We ran r²SCAN+rVV10 on Tl2CoLa6 (Amm2) and found that its mass per unit volume is 7.83 g/cm³, its E_compound − E_competing phases is 57 meV atom⁻¹, its cohesive energy is 4.17 eV atom⁻¹ and its density of states at the Fermi level is 0.80 per eV per atom. We ran DFT-r2SCAN on Cu8Sc3Li (R3m) and found that its mass per unit volume is 6.27 g/cm³, its E_compound − E_competing phases is 21 meV atom⁻¹, its cohesive energy is 3.93 eV atom⁻¹ and its density of states at the Fermi level is 0.69 per eV per atom.